Within r2SCAN, MgBeO2 in I-42d is found to have a formation energy of -2.83 eV/atom.
Au3Pd2 in No. 123 was studied in r2SCAN, where its net magnetic moment equals 0.00 μB/atom.
Within r2SCAN+U, VPtO2 in No. 12 is found to have a formation energy of -1.65 eV/atom.
Within r2SCAN, Ti2NiBe in Pmmn is found to have a volume of 13.1 Å³/atom.
Within r2SCAN, GaBe2Ni4Mn in No. 123 is found to have a density of 7.62 g/cm³, an energy above competing phases of 57 meV/atom, a cohesive energy of 4.40 eV/atom and a states at Fermi level of 0.26 per eV per atom.
Ni2NdSbO6 in No. 2 was studied in r2SCAN+U+rVV10, where its formation energy equals -2.01 eV/atom.
Within r2SCAN+U+rVV10, Zn2Sb2O5 in No. 14 (without spin polarization) is found to have a formation energy of -1.57 eV/atom.
InNb2O6 in C2/m was studied in r2SCAN, where its net magnetic moment equals 0.00 μB/atom.
Within r2SCAN, W2Ge in No. 129 is found to have a volume of 15.4 Å³/atom.
Within r2SCAN, Ga5CaSi3 in No. 6 is found to have a formation energy of -0.10 eV/atom.
Within r2SCAN, Ru5Pd4O12 in No. 10 is found to have a volume of 11.3 Å³/atom.
V2TiO4 in No. 164 was studied in r2SCAN+U, where its volume equals 11.7 Å³/atom.
Within r2SCAN, Mn12Mo12C5 in No. 216 is found to have a formation energy of -0.01 eV/atom.
Within G₀W₀@r2SCAN, before the exciton, Ag2GeS3 in No. 36 is found to have a calculated band gap by G0W0, before the exciton of 1.66 eV.
Within r2SCAN, Zr2Ba5P3 in No. 7 is found to have a density of 3.91 g/cm³, an energy above competing phases of 65 meV/atom, a cohesive energy of 4.09 eV/atom and a states at Fermi level of 0.37 per eV per atom.
the NdNaF4 (10-10) surface in No. 143 was studied in r2SCAN, where its surface energy equals 0.78 J/m2.
Within r2SCAN, RhPbO3 in No. 227 is found to have a net magnetic moment of 0.00 μB/atom.
Within r2SCAN, GaRh3Co2Fe6 in No. 10 is found to have a volume of 12.6 Å³/atom.
Within r2SCAN, MoKCs2OF5 in No. 107 is found to have a shear modulus of 19 GPa and a Young's modulus of 48 GPa.
Within r2SCAN, Bi8Ba21Br18 in No. 225 is found to have a volume of 48.5 Å³/atom.
FeNaI4 in No. 82 was studied in r2SCAN+U+rVV10, by a search for non-collinear orders, where its net moment with spins free to turn equals 0.00 μB per formula unit.
PdHfSi in No. 62 was studied in r2SCAN, where its density equals 10.81 g/cm³, its energy above competing phases equals -82 meV/atom, its cohesive energy equals 6.02 eV/atom and its states at Fermi level equals 0.06 per eV per atom.
Within r2SCAN+U+rVV10, Ta3TiO6 in No. 148 is found to have a volume of 12.9 Å³/atom.
Within r2SCAN, Ga2FeMn in No. 166 is found to have a net magnetic moment of 0.00 μB/atom.
the Ga4Se3S (01-17) surface in No. 156 was studied in r2SCAN+rVV10 (remark: may be polar), where its surface energy equals 0.71 J/m2.
Within r2SCAN, V2ScGe in No. 63 (remark: the magnetic order is undecided) is found to have a largest atomic moment of 1.33 μB, a magnetisation of 0.07 T and a size of the spin polarisation at Fermi level of 20 %.
the wurtzite BN (10-10) surface was studied in r2SCAN, where its ionization energy equals 6.64 eV.
SiTeS4 in No. 140 was studied in r2SCAN+rVV10, where its volume equals 24.3 Å³/atom.
the Sn2Sr (0001) surface in No. 164 was studied in r2SCAN, where its work function equals 2.00 eV.
GaTi3O6 in P-1 was studied in r2SCAN+U (remark: the magnetic order is undecided), where its largest atomic moment equals 0.55 μB, its magnetisation equals 0.12 T, its size of the spin polarisation at Fermi level equals 72 % and its lead of parallel spins over the best other order equals 1 meV per magnetic atom.
Within PBEsol, Ti5CuSn2 in I4/mcm (remark: the magnetic order is undecided) is found to have a largest atomic moment of 0.25 μB, a magnetisation of 0.00 T, a size of the spin polarisation at Fermi level of 0.00 % and a lead of parallel spins over the best other order of -1 meV per magnetic atom.
Ta5B3 in No. 63 was studied in r2SCAN, where its formation energy equals -0.67 eV/atom.